DFT results

MnCo5Ga2 (space group P4/mmm, no. 123) by r2SCAN -> shear modulus 95 GPa, Young's modulus of elasticity 243 GPa
YAgSb (space group F-43m), (210) surface by r2SCAN+rVV10 -> WF 3.91 eV
α-Bi2O2(SeO3) (space group Aem2) by r2SCAN with independent particles and HSE06's gap, at long wavelengths -> independent-particle birefringence Δn in the long-wavelength limit 0.068, index of refraction n(λ → ∞) at the independent-particle level 2.11
Zn4(P2S6)3 (space group C2/m, no. 12) by Boltzmann equation in r2SCAN+rVV10 -> coherence fraction κC/(κP + κC) at 300 K from r2SCAN BTE calculations 9.00 %, max/min LTC anisotropy at 300 K (DFT-r2SCAN + BTE) 2.56, minimum principal component of κph(300 K) from the BTE at the r²SCAN level 0.90 W/(m K), r2SCAN Boltzmann-equation mean phonon linewidth relative to frequency at 300 K 1.80 %, direction-averaged lattice contribution to the thermal conductivity at 300 K from Boltzmann transport theory at the r2SCAN level 1.55 W/(m K)